DFT results

[PBEsol ΔSCF on r2SCAN+rVV10 geometries] amorphous SiO2 with 4.1 OH groups/nm², O atom (in a molecule with no bond to the surface; bonded to 2 H; accepting an H bond from O, donating an H bond to O) of intact adsorbed H2O, surface coverage 0.69 nm⁻² (remark: its lab check passed, but had no case like this; one small patch, and a learned potential made the glass; the surface is metastable, as it has a lower form): O 1s binding energy (referenced to the vacuum level of the adsorbate-free surface, calibrated to one measured line) = 539.09 eV, O 1s BE shift from the substrate signal = 0.93 eV